Calculated properties

alpha-quartz SiO₂, (As_{Si}–As_{Si}) defect complex, charge +1, spin 1/2, about C1 symmetry, nucleus: As with 4 O at 1.71 to 2.00 Å, part of the defect and with the most spin
functional: HSE
remark: this charge is never the stable one; the isotropic part lacks core polarization; in a test radical the isotropic part was over 25% off the all-electron value
principal ⁷⁵As hyperfine value (smallest in size): 4247 MHz
principal ⁷⁵As hyperfine value (middle in size): 4285 MHz
principal ⁷⁵As hyperfine value (largest in size): 4538 MHz

zincblende GaAs, V_{Ga}, charge 0, spin 3/2, about C3v symmetry, nucleus: As with 4 Ga at 2.45 to 2.47 Å, 7.96 Å from the atom with the most spin, mean of 3 alike
functional: HSE
remark: the isotropic part lacks core polarization; in a test radical the isotropic part was over 25% off the all-electron value
principal ⁷⁵As hyperfine value (smallest in size): 2.51 MHz
principal ⁷⁵As hyperfine value (middle in size): 2.84 MHz
principal ⁷⁵As hyperfine value (largest in size): 17.2 MHz